Calculated properties

Compound & Space group & System & Theory & Remark & Surface energy per unit area [J m-2] \\
\hline
Mg2InN & P63/mmc, no. 194 & (11-20) face, film 4.8 angstroms in thickness & GGA-PBEsol & - & 1.30 \\
Sc4Cu2ZnAl & R-3m, no. 166 & (11-20) face, film 9.3 angstroms in thickness & PET-MAD-S 1.6 (machine-learned potential) & - & 1.43 \\
InSeO3F & P21/m, no. 11 & (1 0 0) face, film 8.4 angstroms in thickness & SevenNet-0 (machine-learned potential) & - & 0.31 \\
SnSeTe & C2/m, no. 12 & (1 1 0) face, film 15.1 angstroms in thickness & r2SCAN meta-GGA & doubtful: it includes the strain energy of another functional's geometry & 0.25 \\
HfAuAl & P-6m2, no. 187 & (11-20) face, film 8.8 angstroms in thickness & r2SCAN meta-GGA & - & 1.88 \\
YCu4As2 & P42/mnm, no. 136 & (1 0 0) face, film 11.0 angstroms in thickness & SevenNet-0 (machine-learned potential) & - & 0.95 \\
ZrWCoSi2 & I-4m2 & (100) surface, 5.6 Å film & SevenNet-0 (machine-learned potential) & - & 2.27 \\
Zn2Al7 & P-31m, no. 162 & (10-10) face, film 8.5 angstroms in thickness & GGA-PBEsol & - & 1.01 \\
zinc-blende BePo & F-43m, no. 216 & (1 1 0) face, film 6.2 angstroms in thickness & HSE06 hybrid DFT & - & 0.36 \\
LaNi9In2 & P4/mbm, no. 127 & (1 0 0) face, film 4.1 angstroms in thickness & HSE06 hybrid DFT & doubtful: it includes the strain energy of another functional's geometry & 1.46 \\
Fe4Pt4Ni & I4/mmm, no. 139 & (1 0 0) face, film 4.0 angstroms in thickness & HSE06 hybrid DFT & doubtful: it includes the strain energy of another functional's geometry & 2.11 \\
TiAlN & I-4m2 & (100) surface, 4.2 Å film & DFT-LDA & doubtful: it includes the strain energy of another functional's geometry & 1.55 \\
BaLaNi2As2 & P-3m1, no. 164 & (11-20) face, film 8.2 angstroms in thickness & HSEsol & doubtful: it includes the strain energy of another functional's geometry & 1.16 \\
SrTe & P63/mmc & (11-20) surface, 11.5 Å film & GGA-PBEsol & - & 0.59 \\
Pt3Ni4 & Immm, no. 71 & (0 1 0) face, film 7.1 angstroms in thickness & MEAM (force field) & - & 2.00 \\
Sr4Sb2O & I4mm, no. 107 & (1 0 0) face, film 7.4 angstroms in thickness & SCAN+rVV10 & doubtful: it includes the strain energy of another functional's geometry & 0.93 \\
Ca5MgS6 & C2/m, no. 12 & (0 1 0) face, film 11.8 angstroms in thickness & MACE-MPA-0 (machine-learned potential) & - & 0.87 \\
ordered In0.75Al0.25P & R-3m, no. 166 & (11-20) face, film 3.8 angstroms in thickness & PET-OMAD-S (machine-learned potential) & - & 0.61 \\
RaSnF6 & R-3, no. 148 & (11-20) face, film 3.8 angstroms in thickness & r2SCAN meta-GGA & doubtful: it includes the strain energy of another functional's geometry & 0.32 \\
Ti2Si & I4/mcm & (100) surface, 15.2 Å film & r2SCAN meta-GGA & - & 2.86 \\
Ti2RuAu & P4/mmm, no. 123 & (1 1 0) face, film 8.6 angstroms in thickness & r2SCAN meta-GGA & - & 1.81 \\
AlBAs2 & R3m & (11-20) surface, 9.2 Å film & HISS & doubtful: it includes the strain energy of another functional's geometry & 0.67 \\
Mg2TiAu3 & P4/mmm, no. 123 & (1 0 1) face, film 12.1 angstroms in thickness & r2SCAN meta-GGA & - & 1.29 \\
MgCuS2 & P3m1, no. 156 & (11-20) face, film 3.8 angstroms in thickness & GGA-PBEsol & - & 0.39 \\
AlB2-type HfB2 & - & (11-20) face, film 9.4 angstroms in thickness & r2SCAN meta-GGA & - & 3.80 \\
Ta2Nb4CN5 & C2/m, no. 12 & (1 0 0) face, film 5.6 angstroms in thickness & r2SCAN meta-GGA & - & 2.63 \\
Rb4Hg2O & C2/m, no. 12 & (0 1 0) face, film 10.6 angstroms in thickness & DFT-LDA & doubtful: it includes the strain energy of another functional's geometry & 0.25 \\
MgLaCuGa2 & I-4m2 & (100) surface, 8.5 Å film & PET-OMAD-S (machine-learned potential) & - & 0.91 \\
Mg2Zn3S4Se & I-4m2, no. 119 & (1 0 0) face, film 3.9 angstroms in thickness & optPBE-vdW & doubtful: it includes the strain energy of another functional's geometry & 0.51 \\
SrCrF6 & R-3m, no. 166 & (11-20) face, film 7.1 angstroms in thickness & MACE-MPA-0 (machine-learned potential) & - & 0.00 \\
AlB2-type TaB2 & - & (10-11) face, film 8.3 angstroms in thickness & PET-OMat-S (machine-learned potential) & - & 1.66 \\
Ca3Ga2O6 & I4/mmm, no. 139 & (1 0 1) face, film 11.1 angstroms in thickness & r²SCAN+D3(BJ)-ATM & - & 1.01 \\